HfZr2TiO8 (space group P-42m), -1.5% biaxial strain in the (001) plane / PET-OMat-S+D3(BJ) (machine-learned potential) / volume: 11 Å³ per atom